Computed values

| crystal | space group | theory | calculated Eg (direct) [eV] |
|---|---|---|---|
| Ru4Os5Ga3Al3Si9 | P-1 | PBEsol | 0.32 |